DFT results

Q: What does ωB97M(2)//PBE0-D3(BJ) give for the gas-phase reaction CH3N(CH3)CH2CHNCH3 → CH3NCHCH2 + N(CH3)2 (remark: not checked against measurements)?
A: The ΔrH(298 K) is 289.5 kJ mol⁻¹.

Task: estimate the r²SCAN-D4//PBE0-D3(BJ) result for the gas-phase reaction SiMe(NMe2)3 + NH3 → Si(NH2)(NMe2)3 + CH4.
Answer: ΔH_rxn at 298 K -68.7 kJ mol⁻¹

Q: What does PBE0-D3(BJ) give for the gas-phase reaction Si(CH3)3(OH) → Si(CH2)(CH3)2 + H2O (remark: not checked against measurements)?
A: The ΔrH(298 K) is 312.6 kJ mol⁻¹ and the ΔS_rxn (298 K, 1 bar) is 144 J/(mol K).

Q: What does ωB97M-V//ωB97X-D3(BJ) give for the homogeneous gas reaction in which MoF6 and SiCl4 swap ligands to yield MoClF5 and SiCl3F (remark: not checked against measurements)?
A: The ΔrH(298 K) is -17.4 kJ mol⁻¹, the molar Gibbs energy change on reaction at 100 °C and a pressure of 1 bar is -26.8 kJ mol⁻¹, the molar Gibbs energy change on reaction at 200 °C and a pressure of 1 bar is -29.3 kJ mol⁻¹, the molar Gibbs energy change on reaction at 300 °C and a pressure of 1 bar is -31.8 kJ mol⁻¹ and the molar Gibbs energy change on reaction at 400 °C and a pressure of 1 bar is -34.3 kJ mol⁻¹.

Task: estimate the PBE0-D3(BJ) result for the gas-phase reaction Al(C2H5)2(MeCp) → Al(C2H5)(MeCp) + C2H5 (remark: not checked against measurements).
Answer: ΔrH(298 K) 282.3 kJ mol⁻¹ and ΔS_rxn (298 K, 1 bar) 200 J/(mol K)

Q: What does PBE0-D3(BJ)//ωB97X-D3(BJ) give for the addition channel of the gas-phase RuOF4 + NH3 reaction leading to Ru(NH2)(OH)F4 (remark: not checked against measurements; spin-contaminated)?
A: The ΔrH(298 K) is -34.7 kJ mol⁻¹.

Q: What does r²SCAN-D4//ωB97X-D3(BJ) give for the homogeneous gas reaction in which TaF5 and SiCl4 swap ligands to yield TaClF4 and SiCl3F (remark: not checked against measurements)?
A: The ΔrH(298 K) is -22.7 kJ mol⁻¹.

Q: What does CCSD(T)//ωB97X-D3(BJ) give for the gas-phase formation of W(HCOO)F5 and HF from WF6 and HCOOH by protonolysis (remark: the same calculation in ωB97M-V missed its lab check on transition metals' reaction enthalpies)?
A: The ΔrH(298 K) is 40.6 kJ mol⁻¹.

Task: estimate the PBE0-D3(BJ) result for the gas-phase reaction Ru(C6H6)(tmm) → Ru(C6H6) + tmm (tmm: trimethylenemethane) (remark: not checked against measurements; a species has a lower, rearranged form).
Answer: ΔrH(298 K) 461.6 kJ mol⁻¹ and ΔS_rxn (298 K, 1 bar) 209 J/(mol K)

Q: What does CCSD(T)//PBE0-D3(BJ) give for the gas-phase reaction Al(CH3)ClF → AlF + CH3Cl (remark: not checked against measurements)?
A: The ΔrH(298 K) is 284.3 kJ mol⁻¹.

Q: What does PBE0-D3(BJ)//ωB97X-D3(BJ) give for the gas-phase ligand exchange Rh(cod)Cp + Al(CH3)3 → Rh(CH3)(cod) + Al(CH3)2Cp (cod: 1,5-cyclooctadiene) (remark: not checked against measurements)?
A: The ΔrH(298 K) is 147.0 kJ mol⁻¹.

Q: What does CCSD(T)//PBE0-D3(BJ) give for the gas-phase reaction CH3CH(CH3)NCHCHNC(CH2)CH3 → CH3C(CH2)NCHCHNH + CH3CHCH2 (remark: not checked against measurements)?
A: The ΔrH(298 K) is 92.5 kJ mol⁻¹.

Q: What does r²SCAN-D4//ωB97X-D3(BJ) give for the homogeneous gas reaction in which NbBr5 and Al(C2H5)3 swap ligands to yield Nb(C2H5)Br4 and Al(C2H5)2Br (remark: not checked against measurements)?
A: The ΔrH(298 K) is -61.3 kJ mol⁻¹.

Q: What does r²SCAN-D4//PBE0-D3(BJ) give for the gas-phase reaction cyclo[C(CH2CH3)(SiH3)CHCHCHCH] → cyclo[CH(CH2CH3)CHCHCHCH] + SiH2 (remark: not checked against measurements)?
A: The ΔrH(298 K) is 265.6 kJ mol⁻¹.

Q: What does ωB97M-V//ωB97X-D3(BJ) (ωB97X-V for some structures) give for the gas-phase oxidative addition Ru(cymene) + SiH2Cl2 → Ru(SiH2Cl)(cymene)Cl (cymene: p-cymene) (remark: this method missed its lab check on transition metals' reaction enthalpies)?
A: The ΔrH(298 K) is -214.2 kJ mol⁻¹, the molar Gibbs energy change on reaction at 100 °C and a pressure of 1 bar is -143.8 kJ mol⁻¹, the molar Gibbs energy change on reaction at 200 °C and a pressure of 1 bar is -123.9 kJ mol⁻¹, the molar Gibbs energy change on reaction at 300 °C and a pressure of 1 bar is -104.0 kJ mol⁻¹ and the molar Gibbs energy change on reaction at 400 °C and a pressure of 1 bar is -84.0 kJ mol⁻¹.

Q: What does CCSD(T)//ωB97X-D3(BJ) give for the gas-phase protolysis ScCl3 + N2H4 → Sc(NH2NH)Cl2 + HCl (remark: the same calculation in ωB97M-V missed its lab check on transition metals' reaction enthalpies)?
A: The ΔrH(298 K) is 15.3 kJ mol⁻¹.

Task: estimate the PBE0-D3(BJ) result for the gas-phase reaction Al(CH3CH(CH2)CH3)2(EtCp) → Al(EtCp) + CH3CH(CH3)CH2CH2CH(CH3)CH3 (remark: not checked against measurements).
Answer: ΔrH(298 K) 37.1 kJ mol⁻¹ and ΔS_rxn (298 K, 1 bar) 173 J/(mol K)

Task: estimate the PBE0-D3(BJ) result for the gas-phase reaction CH3C(NH)NH2 → CH3CN + NH3 (remark: not checked against measurements).
Answer: ΔrH(298 K) 56.5 kJ mol⁻¹ and ΔS_rxn (298 K, 1 bar) 138 J/(mol K)

Q: What does ωB97M(2)//PBE0-D3(BJ) give for the gas-phase reaction Ba(OtBu)2 → Ba(OH)(OtBu) + Me2C=CH2 (remark: not checked against measurements)?
A: The ΔH_rxn at 298 K is 67.4 kJ mol⁻¹.

Q: What does CCSD(T)//PBE0-D3(BJ) give for the gas-phase reaction Al(C2H5)2(CH3O) → Al(C2H5)(CH3O) + C2H5 (remark: not checked against measurements)?
A: The ΔrH(298 K) is 319.2 kJ mol⁻¹.

Q: What does ωB97M-V//ωB97X-D3(BJ) give for the addition channel of the gas-phase RuOF4 + H2O reaction leading to Ru(OH)2F4 (remark: not checked against measurements; spin-contaminated)?
A: The ΔrH(298 K) is 70.8 kJ mol⁻¹, the molar Gibbs energy change on reaction at 100 °C and a pressure of 1 bar is 110.6 kJ mol⁻¹, the molar Gibbs energy change on reaction at 200 °C and a pressure of 1 bar is 121.1 kJ mol⁻¹, the molar Gibbs energy change on reaction at 300 °C and a pressure of 1 bar is 131.3 kJ mol⁻¹ and the molar Gibbs energy change on reaction at 400 °C and a pressure of 1 bar is 141.2 kJ mol⁻¹.

Task: estimate the PBE0-D3(BJ)//ωB97X-D3(BJ) result for the gas-phase ligand-exchange route leading from MoO2I2 + SiH3N(CH3)2 to MoO2(N(CH3)2)I + SiH3I (remark: not checked against measurements).
Answer: ΔrH(298 K) -23.3 kJ mol⁻¹

Task: estimate the ωB97M-V//PBE0-D3(BJ) result for the gas-phase reaction Sb(iBu)3 → SbH(iBu)2 + Me2C=CH2 (remark: not checked against measurements).
Answer: ΔH_rxn at 298 K 91.9 kJ mol⁻¹, Gibbs free energy of reaction at 298 K and 1 bar 36 kJ mol⁻¹, Gibbs free energy of reaction at 500 K and 1 bar -4 kJ mol⁻¹ and Gibbs free energy of reaction at 700 K and 1 bar -44 kJ mol⁻¹

Task: estimate the r²SCAN-D4//PBE0-D3(BJ) result for the gas-phase reaction RuBr3 + SiH4 → RuHBr2 + SiH3Br (remark: not checked against measurements).
Answer: ΔH_rxn at 298 K -20.9 kJ mol⁻¹

Q: What does ωB97M-V//PBE0-D3(BJ) give for the gas-phase reaction B(NiPr2)3 → BH(NiPr2)2 + iPrN=CMe2 (remark: not checked against measurements)?
A: The ΔH_rxn at 298 K is 90.6 kJ mol⁻¹, the Gibbs free energy of reaction at 298 K and 1 bar is 17 kJ mol⁻¹, the Gibbs free energy of reaction at 500 K and 1 bar is -33 kJ mol⁻¹ and the Gibbs free energy of reaction at 700 K and 1 bar is -82 kJ mol⁻¹.

Q: What does ωB97M(2)//PBE0-D3(BJ) give for the gas-phase reaction InH2(NHtBu) → InH2(NH2) + Me2C=CH2 (remark: not checked against measurements)?
A: The ΔH_rxn at 298 K is 65.4 kJ mol⁻¹.

Q: What does CCSD(T)//PBE0-D3(BJ) give for the gas-phase reaction MoOF3 → MoOF2 + F?
A: The ΔrH(298 K) is 440.4 kJ mol⁻¹.

Task: estimate the r²SCAN-D4//ωB97X-D3(BJ) result for the WBr4 + HBr abstraction channel of the gas-phase H + WBr5 reaction (remark: the same calculation in ωB97M-V missed its lab check on transition metals' reaction enthalpies; strong spin-orbit coupling is left out).
Answer: ΔrH(298 K) -170.1 kJ mol⁻¹

Task: estimate the optB88-vdW//PBE0-D3(BJ) result for the gas-phase reaction Al(iPr-amd)(CH3)2 → Al(CH3CH(CH2)NC(CH3)NCH(CH3)CH3)(CH3) + CH4 (iPr-amd: N,N'-diisopropylacetamidinate) (remark: not checked against measurements).
Answer: ΔrH(298 K) 127.7 kJ mol⁻¹

Q: What does PBE0-D3(BJ) give for the gas-phase reaction SiMe(OMe)3 + HF → SiF(OMe)3 + CH4?
A: The ΔH_rxn at 298 K is -141.5 kJ mol⁻¹ and the ΔS_rxn at 298 K and 1 bar is -14 J/(mol K).

Q: What does PBE0-D3(BJ)//ωB97X-D3(BJ) give for the gas-phase insertion TaF5 + SiF2 → Ta(SiF3)F4 (remark: the same calculation in ωB97M-V missed its lab check on transition metals' reaction enthalpies)?
A: The ΔrH(298 K) is -106.6 kJ mol⁻¹.

Q: What does ωB97M(2)//PBE0-D3(BJ) give for the gas-phase reaction NiCp2 + H2O → NiCp(OH) + CpH (remark: not checked against measurements)?
A: The ΔH_rxn at 298 K is 124.8 kJ mol⁻¹.